Simulation summary

Q: What does PBEsol give for the [010] step on the (100) surface of Al in Fm-3m (Al atom coordinated by 11 atoms within 3.41 Å, non-reconstructed (501) vicinal with single-height steps separating terraces of width 10.0 Å)?
A: The outward relaxation perpendicular to the vicinal surface relative to the bulk-terminated position is -0.02 Å and the mean bond strain with respect to the bulk crystal is -0.2 %.